Simulation summary

Calculations on SnIn3Pd [C2/m] with r2SCAN yield an absorption cross section per particle volume (C_abs/V) for a small sphere immersed in water, 400 to 700 nm of 10 μm²/μm³ and an absorption cross section per particle volume (C_abs/V) for a small sphere immersed in water, 700 to 1350 nm of 2.6 μm²/μm³. Calculations on YBa2CsI8 [P2/m] with r2SCAN+rVV10 yield a mean Bader charge on cesium atoms of 0.82 e, a mean Bader charge on barium atoms of 1.53 e, a mean Bader charge on yttrium atoms of 2.00 e and a mean Bader charge on iodine atoms of -0.74 e. With r2SCAN+rVV10 shifted to the HSE06 gap, we obtain for PaCs3Te4 [Cmmm] a computed absorption onset energy minus bandgap of 0.30 eV, a direct absorption onset at α = 10 μm⁻¹ of 2.26 eV, an absorption coefficient at 589 nm from direct transitions of 6.3 per μm and a maximum theoretical PV efficiency for a 0.5-micrometer-thick absorber (direct absorption only) of 21.9 %. Calculations on C6H16CaN14O10 [P-1] with r2SCAN+rVV10 yield a H 1s orbital occupancy per atom of 0.4 and a centre of gravity of the occupied H 1s states with respect to the top of the valence band of -6.75 eV. Calculations on LiZnAlF6 [P-31c] with HSE06 yield a computed VBM–CBM gap of 8.45 eV. With r2SCAN shifted to the HSE06 gap, we obtain for PuPtCd2O6 [C2/m] a nb(589 nm) of 2.24, a 589 nm refractive index along an indicatrix axis inclined at 27° to a of 2.41 and a refractive index at 50° from [001] at a wavelength of 589 nm of 2.83. With r2SCAN+U, we obtain for NpKCsCl6 [P-31c] a volume of 35.9 A^3/atom. With r2SCAN with spin–orbit coupling, we obtain for ZnNa2SiTe4 [I-42m] a r²SCAN energy gap with spin-orbit interaction of 0.71 eV. With r2SCAN, we obtain for WNb2Ta [P4/mmm] a size of the Nb NMR quadrupolar coupling CQ of 24.8 MHz, a maximum niobium nuclear quadrupole resonance (NQR) frequency of 3.83 MHz, an electric field gradient (EFG) Vzz at tungsten nuclei of 1.10 ×10²¹ V/m² and an asymmetry parameter of the electric field gradient at W of 0.00. Calculations on PuNiCaS3 [Cmcm] with r2SCAN yield a Ni–S nearest-neighbor distance of 2.28 Å, a Pu–S nearest-neighbor distance of 2.74 Å and a Ca–S nearest-neighbor distance of 2.85 Å. With r2SCAN+rVV10, we obtain for Y4SnS2 [Cmcm] an electric field gradient (EFG) Vzz at tin nuclei of -12.7 ×10²¹ V/m², an asymmetry parameter of the electric field gradient at Sn of 0.50, an electric field gradient (EFG) Vzz at sulfur nuclei of 1.71 ×10²¹ V/m², an asymmetry parameter of the electric field gradient at S of 0.93, a size of the S NMR quadrupolar coupling CQ of 2.87 MHz and a maximum sulfur nuclear quadrupole resonance (NQR) frequency of 1.63 MHz. With HSE06, we obtain for Ag8SeF6 [R-3] a computed minimum direct band gap of 1.03 eV, a bandgap calculated with spin–orbit coupling (SOC) of 0.83 eV and a computed min. direct gap (incl. SOC) of 1.01 eV.